When an As-on-C substitution (As_C) (site 5 of 5) in C5GeSn6 [P3m1] (1 in 15) is calculated with rVV10, the density of states within about 0.4 eV of the Fermi level is 0.254 states/eV per atom.